[r2SCAN meta-GGA] Ir2 Nb1 Sr1 Ti1 [No. 119]: average QTAIM charge of Sr = 1.35 e, average QTAIM charge of Ti = 1.39 e, average QTAIM charge of Nb = 1.12 e, average QTAIM charge of Ir = -1.93 e
[r2SCAN meta-GGA] In2 Pd2 Sc1 [No. 166]: Sc 3d partial density of states at the Fermi level per eV per Sc atom = 0.60, Pd 4d partial density of states at the Fermi level per eV per Pd atom = 0.16, In 5s partial density of states at the Fermi level per eV per In atom = 0.050, In 5p partial density of states at the Fermi level per eV per In atom = 0.23